Calculated properties

formula & symmetry & method & minimum Eu–As interatomic distance [Å] & minimum Ba–As interatomic distance [Å] & minimum Eu–I interatomic distance [Å] \\
\hline
BaEuAsI & R3m & r2SCAN+rVV10 & 3.05 & 3.21 & 3.45 \\